Computed values

Crystal	Space group	Functional	net magnetic moment μ [Bohr magnetons per atom]
Ba2PbPtO6	Fm-3m	PBE	0.06